Computed values

Within r2SCAN, Ni14GaP [P4/mmm] is found to have a nickel 3d density of states at the Fermi energy per eV per nickel atom of 1.24, a gallium 4s density of states at the Fermi energy per eV per gallium atom of 0.074, a gallium 4p density of states at the Fermi energy per eV per gallium atom of 0.19 and a phosphorus 3p density of states at the Fermi energy per eV per phosphorus atom of 0.27.

Pt3Al2 [I4/mmm] was studied in r2SCAN, where its platinum 5d density of states at the Fermi energy per eV per platinum atom equals 0.28 and its aluminum 3p density of states at the Fermi energy per eV per aluminum atom equals 0.21.

K2Tl(CO3)2 [C2/m] was studied in r2SCAN, where its thallium 6s density of states at the Fermi energy per eV per thallium atom equals 0.37, its thallium 6p density of states at the Fermi energy per eV per thallium atom equals 0.015, its carbon 2p density of states at the Fermi energy per eV per carbon atom equals 0.012 and its oxygen 2p density of states at the Fermi energy per eV per oxygen atom equals 0.077.

Fe3Ni [P4/mmm] was studied in r2SCAN, where its iron 3d density of states at the Fermi energy per eV per iron atom equals 0.52 and its nickel 3d density of states at the Fermi energy per eV per nickel atom equals 1.06.

Y2TiIr4P3 [P-4m2] was studied in r2SCAN, where its yttrium 4d density of states at the Fermi energy per eV per yttrium atom equals 0.71, its titanium 3d density of states at the Fermi energy per eV per titanium atom equals 1.44, its iridium 5d density of states at the Fermi energy per eV per iridium atom equals 0.34 and its phosphorus 3p density of states at the Fermi energy per eV per phosphorus atom equals 0.26.

Y2Co2Sn [Cmmm] was studied in r2SCAN, where its yttrium 4d density of states at the Fermi energy per eV per yttrium atom equals 0.29, its cobalt 3d density of states at the Fermi energy per eV per cobalt atom equals 0.23, its tin 5s density of states at the Fermi energy per eV per tin atom equals 0.015 and its tin 5p density of states at the Fermi energy per eV per tin atom equals 0.37.

Mg5RhIn2 [I4/mmm] was studied in r2SCAN, where its rhodium 4d density of states at the Fermi energy per eV per rhodium atom equals 0.37, its indium 5s density of states at the Fermi energy per eV per indium atom equals 0.095 and its indium 5p density of states at the Fermi energy per eV per indium atom equals 0.36.

BaMg2Ge [P4/nmm] was studied in r2SCAN, where its barium 5d density of states at the Fermi energy per eV per barium atom equals 0.33, its germanium 4s density of states at the Fermi energy per eV per germanium atom equals 0.017 and its germanium 4p density of states at the Fermi energy per eV per germanium atom equals 0.12.

Within r2SCAN, Ta6NiRu [Pm-3] is found to have a tantalum 5d density of states at the Fermi energy per eV per tantalum atom of 0.58, a nickel 3d density of states at the Fermi energy per eV per nickel atom of 0.87 and a ruthenium 4d density of states at the Fermi energy per eV per ruthenium atom of 0.26.

Ca2Pt4CuAs3 [P-4m2] was studied in r2SCAN, where its calcium 3d density of states at the Fermi energy per eV per calcium atom equals 0.26, its platinum 5d density of states at the Fermi energy per eV per platinum atom equals 0.41, its copper 3d density of states at the Fermi energy per eV per copper atom equals 0.14, its arsenic 4s density of states at the Fermi energy per eV per arsenic atom equals 0.056 and its arsenic 4p density of states at the Fermi energy per eV per arsenic atom equals 0.41.

MnIrZn2 [I4/mmm] was studied in r2SCAN, where its manganese 3d density of states at the Fermi energy per eV per manganese atom equals 0.26, its iridium 5d density of states at the Fermi energy per eV per iridium atom equals 0.43 and its zinc 3d density of states at the Fermi energy per eV per zinc atom equals 0.009.

Within r2SCAN, La4Au2In5 [P2/m] is found to have a lanthanum 5d density of states at the Fermi energy per eV per lanthanum atom of 1.02, a lanthanum 4f density of states at the Fermi energy per eV per lanthanum atom of 0.12, a gold 5d density of states at the Fermi energy per eV per gold atom of 0.059, an indium 5s density of states at the Fermi energy per eV per indium atom of 0.041 and an indium 5p density of states at the Fermi energy per eV per indium atom of 0.50.